hybrid DFT (HSE06) gives a film, in (112̄0) orientation, of SrCu (≈8 Å thick, Cu → Ag substitution at the outermost Cu sites) (remark: doubtful: this k-mesh is coarse for a metal) a work function of 2.94 eV.

rMGGAC gives Rb₂PdBr₃I [Amm2, no. 38] an effective mass of electrons of 1.01 m_e.

PET-OMat-S (machine-learned potential) gives the (10-11) surface of Zr6Fe7 [R-3m] (4.2 Å film) a surface energy per unit area of 2.00 J/m^2.

hybrid DFT (HSE06) gives the (100) surface of Pd2Ni [I4/mmm] (5.4 Å film) a computed E_gap of 0.00 eV.

PET-MAD-S 1.6 (machine-learned potential) predicts that Pt4CuGa [C2/m] has a bulk modulus B of 199 GPa.

SevenNet-l3i5 (machine-learned potential) gives a sheet of Pb8S4TeSe3 a ΔEf of -0.46 eV atom⁻¹.

MGGAC gives SrMgAlSn₂ [I4̄m2, no. 119] a mean density of states in a window of roughly ±0.4 eV centred on EF of 0.326 states/eV per atom.

HSEsol gives the (001) face of K₅AuI₄ [I4/mmm, no. 139] (thickness t = 17.3 Å) an EA of 2.08 eV.

r²SCAN+rVV10 gives dittmarite-type KH₂CoPO₅ a computed largest spacing between adjacent energy levels near the Fermi level of 1.540 eV and a computed energy separation between the highest filled and lowest empty states of 1.540 eV.

DFT (PBEsol) predicts that the (110) face of RuPtNiAl₃ [P4mm, no. 99] (thickness t = 6.4 Å) has a work function of 4.87 eV.

DFT (PBEsol) gives the (112̄0) face of Cr₂ZnC [R3̄m, no. 166] (thickness t = 8.4 Å) a surface energy per unit area of 2.74 J/m^2.

r²SCAN+SOC gives the (110) face of Ta₂NbRu₂Cu [P4mm, no. 99] (thickness t = 8.5 Å) a work function of 4.43 eV.

hybrid DFT (HSE06) predicts that ScCuSe2 [C2/m] has a shortest interatomic distance of 2.439 angstrom.

PET-OMAD-S (machine-learned potential) gives a neutral Sn vacancy in RhPtPdSn [Pmmm, no. 47] (32 atoms per supercell, pure elements as reference) a formation energy of 3.77 eV.

DFT (PBEsol) gives the (100) surface of CsVS3 [P-1] (10.3 Å film) a highest spin magnetic moment among all atomic sites of 0.720 Bohr magnetons.

AM05 predicts that the (110) face of Pt₃Au [Pmmm, no. 47] (thickness t = 11.4 Å) has a mean density of states in a window of roughly ±0.2 eV centred on EF of 1.619 states/eV per atom.

SG4 predicts that the (112̄0) face of AgCu₂ [P3̄m1, no. 164] (thickness t = 4.0 Å) has a surface energy per unit area of 1.50 J/m^2.

LAK gives MgRh₃B [Pm3̄m, no. 221] a ΔEf of -0.42 eV atom⁻¹.

BEEF-vdW predicts that the (100) face of RhPt₂Cu₈ [C2/m, no. 12] (thickness t = 12.7 Å) has a work function of 5.28 eV.

SevenNet-l3i5+D3(BJ) (machine-learned potential) predicts that SnHgSe2 [R3m] has a lowest zone-centre optic mode frequency (negative when imaginary) of 20.36 cm-1.

AM05 gives a neutral Hg vacancy in Na₂HgBr₄ [Cmmm, no. 65] (28-atom simulation cell) a total spin magnetic moment of the cell of 2 Bohr magnetons and a highest spin magnetic moment among all atomic sites of 0.153 Bohr magnetons.

hybrid DFT (HSE06) predicts that a neutral N vacancy (site 2 of 3) in Ti₆N₅ [C2/m, no. 12] (33-atom cell, N-rich growth conditions) (remark: doubtful: it includes the strain energy of another functional's geometry) has a formation energy of 3.57 eV.

PBEsol+U+SOC gives a film, in (101̄0) orientation, of YZn₂Ga (film thickness ~7 Å, plane indexed on the ordered lattice) (remark: doubtful) a mean density of states in a window of roughly ±0.2 eV centred on EF of 0.503 states/eV per atom.

DFT (r2SCAN) predicts that VIr₂Te₆ [C2/m, no. 12] has a magnetic moment of 0.23 Bohr magnetons per atom.

DFT (r2SCAN) gives Pt substituting for Pd (8-fold site) in MgY2Pd3Al4 [P-4m2] (1 in 12) a mean density of states in a window of roughly ±0.4 eV centred on EF of 0.547 states/eV per atom.

SCAN+rVV10 predicts that CaMgMo₂O₈ [P422, no. 89] has a volume per atom of 11.6 Å³ per atom.

DFT (PBEsol) gives the (100) face of Pb₂CdS₃ [Imm2, no. 44] (thickness t = 10.6 Å) an EA of 4.13 eV.

hybrid DFT (HSE06) predicts that a neutral Sb vacancy (site 1 of 2) in Ca₈Sb₅Te [I4̄, no. 82] (28 atoms per supercell, pure elements as reference) (remark: doubtful: it includes the strain energy of another functional's geometry) has a formation energy of 1.27 eV.

DFT (r2SCAN) predicts that the (001) face of YNbSi [I4/mmm, no. 139] (thickness t = 15.5 Å) has a mean nearest-neighbor separation of 2.812 angstrom, a vertical distance between the film's topmost and bottommost nuclei of 13.15 angstrom and a shortest interatomic distance of 2.748 angstrom.

TM predicts that the (110) face of BeZnTe₂ [I4̄2d, no. 122] (thickness t = 8.3 Å) (remark: doubtful: it includes the strain energy of another functional's geometry) has a surface energy per unit area of 0.43 J/m^2.

HISS gives kapellasite (H₆Cu₃ZnO₆Cl₂) a computed largest spacing between adjacent energy levels near the Fermi level of 4.914 eV, a computed energy separation between the highest filled and lowest empty states of 4.914 eV and a highest spin magnetic moment among all atomic sites of 0.797 Bohr magnetons.

HISS predicts that Na₆Np₂O₇N [Cmmm, no. 65] (pair in the close arrangement) (remark: doubtful) has a computed largest spacing between adjacent energy levels near the Fermi level of 1.260 eV.